RPBE run on Sc3SiTe2 (space group No. 12) finished: DFT (RPBE) adsorption energy for N* = -0.79 eV
RPBE run on orthorhombic OsB2 (space group Pmmn), (110) surface finished: DFT (RPBE) adsorption energy for N* = 0.09 eV, DFT (RPBE) adsorption energy for O* = -0.24 eV, RPBE adsorption energy of N relative to that of O = 0.32 eV